Simulation summary

Task: estimate the r²SCAN result for a C dangling bond (backed by three Si) near the interface of SiO2 on the polar faces of 4H-SiC (0.8 Å into the 4H-SiC from interface 2, the C face, (000-1), of 4H-SiC against SiO2, total charge -1, reaction: C-H → bare C + H in a nearby bond) (remark: one path at one site in one model; the bonds that change differ from those named; the same calculation in HSE06 missed its lab check).
Answer: energy of the initial state relative to the neutral passivated site alone and an electron at the conduction edge of 4H-SiC 0.13 eV, energy of the transition state relative to the neutral passivated site alone and an electron at the conduction edge of 4H-SiC 2.96 eV and energy of the final state relative to the neutral passivated site alone and an electron at the conduction edge of 4H-SiC 0.87 eV